Computed values

According to a calculation of effective masses (r²SCAN on HSE06's structure, without spin-orbit coupling), chalcopyrite silver gallium selenide has a hole mass in the lightest direction of 0.37 mₑ, a hole mass in the heaviest direction of 0.90 mₑ, a holes' distance to the next band at their edge of 0.26 eV, an electrons' least distance to the next band, among the states near their edge of 1.94 eV, a holes' least distance to the next band, among the states near their edge of 0.18 eV and a mean mass of the heavier carrier in r2SCAN of 0.61 mₑ.